Crystal; Case; Functional; Remark; Potential energy V (zero for the slab at rest with the projectile far away) [eV]
clean m-HfO2(-111); one impact of a neutral 50 eV Ar atom, incident along the normal, aimed at a point 0.1 Å from the highest Hf atom, on a line that passes 1.69 Å from O at the top and 0.10 Å from Hf 0.9 Å below the top, slab at 0 K, at the moment of the greatest force on the projectile; r2SCAN+rVV10 on r2SCAN geometries; "not checked against measurements; the pseudopotentials make the closest collision's repulsion too high; one trajectory, not a mean"; 41.19
initially bare Cu(111), after adding 9.1 Cl per nm²; one impact of a neutral 50 eV Ar atom, incident along the normal, aimed at a point 0.1 Å from the middle of the widest gap between the top atoms, on a line that passes 0.09 Å from Cu 0.5 Å below the top and 1.39 Å from Cu 2.5 Å below the top, slab at 0 K, at the moment of the greatest force on the projectile; RPBE on r2SCAN geometries; "not checked against measurements; the pseudopotentials make the closest collision's repulsion too high; one trajectory, not a mean"; 33.46
graphite(0001) surface; one impact of a neutral 5 eV Ar atom, configuration of maximum force on the projectile, approach at 60° from perpendicular, extrapolated incoming path passing two first-layer C atoms at 1.42 and 1.17 Å, target temperature 0 K; DFT-r2SCAN; "not checked against measurements; one trajectory, not a mean"; 1.02
bare Pt(111); one impact of a neutral 14.3 eV Xe atom, incident at 45° from the normal, on a line that passes 0.97 Å from Pt at the top and 1.34 Å from Pt at the top, slab at 0 K, at the moment of the greatest force on the projectile; PBEsol on r2SCAN geometries; "not checked against measurements; one trajectory, not a mean"; 5.65
bare silicon (100) with p(2×2) dimer buckling; one impact of a neutral 35 eV Ar atom, incident along the normal, on a line that passes 1.79 Å from Si at the top and 0.84 Å from Si 1.4 Å below the top, slab at 0 K, at the moment of the greatest force on the projectile; r2SCAN+rVV10 on r2SCAN geometries; "not checked against measurements; one trajectory, not a mean"; 11.53
bare (100) face of W; one impact of a neutral 15 eV He atom, incident along the normal, on a line that passes 1.19 Å from W at the top and 1.11 Å from W 1.5 Å below the top, slab at 0 K, at the moment of the greatest force on the projectile; DFT-r2SCAN; "not checked against measurements; one trajectory, not a mean"; 10.06
rearranged form of amorphous SiO2 with F; one impact of a neutral 15 eV Ar atom, incident along the normal, on a line that passes 0.56 Å from F 1.4 Å below the top and 0.92 Å from Si 2.3 Å below the top, slab at 0 K, at the moment of the greatest force on the projectile; DFT-r2SCAN; "not checked against measurements; one trajectory, not a mean; a learned potential made the glass"; 5.43
NH2- and NH-terminated a-Si3N4 (rearranged structure); one impact of a neutral 25 eV Ar atom, incident along the normal, on a line that passes 1.32 Å from N 3.1 Å below the top and 1.86 Å from N 2.8 Å below the top, slab at 0 K, at the moment of the greatest force on the projectile; HSE06 on r2SCAN geometries; "not checked against measurements; one trajectory, not a mean; a learned potential made the glass"; 13.88